Compound, Space group, System, Functional, Remark, Result
gas-phase reaction Hf(CH3O)(MeCp)2(CH3) + SiH3NHSiH3 → Hf(N(SiH3)2)(MeCp)2(CH3) + CH3OH, -, second reactant: a molecular model of an imide bridge; surface modeled: silicon nitride, ωB97X-D3(BJ), -, ΔS_rxn at 298 K and 1 bar -43.2 J/(mol K)
amorphous In-Ga-Zn-O (In:Ga:Zn = 1:3:6), -, "O atom (bonded to 2 In and 2 Zn; 2.53 Å from the defect) at an O vacancy (charge +2; the missing O was bonded to 1 In, 1 Ga and 2 Zn; nearest metals Ga at 2.2 Å, Zn at 2.2 Å, Zn at 2.3 Å, In at 2.5 Å and Zn at 2.9 Å)", r²SCAN, such values missed their lab check; a learned potential made the glass, C_Q(¹⁷O) 5.40 MHz; EFG asymmetry parameter η 0.69
cubic Y2O3, Ia-3, "Hf atom occupying an Y lattice site (HfY), charge 0, spin 1/2, on the Y site with 6 O at a mean 2.28 Å, about C1 symmetry, nucleus: Y with 6 O at 2.23 to 2.43 Å, with the most spin", PBEsol on HSE06 geometries, "hardly checked against measurements for such a metal; the orbital term is left out, and may be large; the isotropic part lacks core polarization", ⁸⁹Y isotropic hyperfine coupling constant -36.5 MHz; anisotropic ⁸⁹Y hyperfine parameter b (A∥ = a + 2b) -3.05 MHz
the third transition state in the aqueous cleavage of the Ti-N bond of Ti(NH2)3-NHTi(NH2)3 (a cluster model of a nitrogen-rich nitride of Ti) by HO2⁻ (keeping its O-O bond), -, "3 further explicit waters, etchant at 1 mol/L, a path on which the metal first binds the new group; at this point: H transfer", ωB97M-V/SMD//B3LYP-D4, -, Ti-N Wiberg bond order (bond to the leaving group) 0.48; IAO partial charge of the central Ti 1.33 e; IAO charge q(N) of the leaving atom -0.95 e
amorphous indium-gallium oxide (3:1 In:Ga), -, "O atom (bonded to 2 In and 1 Ga; 3.89 Å from the defect) at an O vacancy (charge +2; the missing O was bonded to 2 In and 2 Ga; nearest metals Ga at 2.3 Å, In at 2.3 Å, Ga at 2.4 Å, In at 2.6 Å and Ga at 3.4 Å)", r²SCAN, "not checked against measurements; a learned potential made the glass; includes a lasting rearrangement of the glass; without the cell's charged background, about 0.2 eV higher per unit of positive charge; with the core hole its sign may differ", initial-state O 1s core-level shift (CLS) from the mean O binding energy in the defect-free film 0.11 eV; initial-state O 1s core-level binding energy shift relative to the same atom in the defect-free structure 0.18 eV
intermetallic Al3Zr, I4/mmm, "isolated 1.22 nm thick (101) slab, D0₂₃, 25 atomic layers, symmetric Al termination, cleaved 0.49 Å above the next Al plane, 300 K, transport along [1-1-1]", RPBE on rescaled r²SCAN geometries, not checked against measurements, G_ball/W (ΔE_F = -0.2 eV) 4.41 G₀/nm; G_ball/W (ΔE_F = -0.1 eV) 4.63 G₀/nm; G_ball/W (ΔE_F = +0.1 eV) 4.05 G₀/nm; G_ball/W (ΔE_F = +0.2 eV) 3.93 G₀/nm
baddeleyite (ZrO2), -, "Nb atom occupying a Zr lattice site (NbZr), overall spin moment 0 μB when the defect charge is +1, 1 μB when it is 0", DD-r²SCAN, "from an extrapolated curve; such barriers missed their lab check, and real ones can be far lower", "E_b,n (classical, CC diagram, q = +1 before capture) 0.26 eV"
molybdenum cobalt boride (MoCo2B4), Immm, -, r²SCAN, not checked against measurements, "open-sheet share of the Fermi surface area 96 %; closed electron pockets, proportion of FS area 4 %"
Ta, P42/mnm, Mn migration by the interstitial mechanism, RPBE on r²SCAN geometries, not checked against measurements, "formation energy of the highest transition state for Mn migration, referenced to bulk Mn 2.94 eV"
gallium arsenide (GaAs), F-43m, "Si_Ga substitutional defect in the Ga core of a 60° full dislocation, Burgers vector 1/2⟨110⟩, line along ⟨110⟩, glide plane (111), core structure: glide set, with a 5/7 ring and a single period, one defect per 16.0 Å of line", r²SCAN, "this method missed its lab check in Si; includes the potential of a charged line, which depends on the cell", "dislocation binding energy with the Fermi level at the middle of the band gap, positive if attractive, defect charge +1 in the bulk and -1 at the dislocation core 0.48 eV; defect–dislocation interaction energy at defect charge q = +1, with attraction counted as positive 0.40 eV"
β-Si3N4(0001) with 6.0 NH2 and 6.0 NH per nm², -, "Hf atom (in Cl3H5HfN3Ti; bonded to 3 N, and to 3 N of the surface) of the adsorbed product of the step Hf-N-H* + TiCl4 → Hf-N-TiCl3* + HCl (earlier: HfCl4 binds at N-H and loses Cl as HCl, then NH3 replaces the grafted group's Cl with NH2, releasing HCl (three times)), coverage 0.67 per nm²", r²SCAN+rVV10, the product may have lower forms, minimum bond distance r_min(Hf–N) 2.02 Å; length of the longest hafnium–nitrogen bond 2.23 Å; length of the shortest bond from hafnium to surface nitrogen 2.14 Å; d_max(Hf–N_surf) 2.45 Å; Δz above the uppermost heavy atom of the adsorbate-free surface 0.6 Å
wurtzite GaN, P63mc, "vacancy-As pair (VN–AsN), total spin moment of 0 μB in the +3 charge state and 1 μB in the +2 charge state, with a metastable structure in the +2 charge state", HSE06 + one-dimensional multiphonon theory, "one charge is never the lowest (negative U); the repulsion is overstated; such values missed their lab check badly, and real capture can be far faster", "direct multiphonon hole capture cross-section at 300 K, charge state +2 1.1e-19 cm²; direct multiphonon hole capture cross-section at 150 K, charge state +2 5.1e-21 cm²; direct multiphonon hole capture cross-section at 450 K, charge state +2 4.1e-19 cm²; hole trapping coefficient at 300 K via direct multiphonon emission, trap charge state +2 prior to capture 1.1e-12 cm³/s; E_a(σ_p) near 300 K, q = +2 before capture 0.10 eV"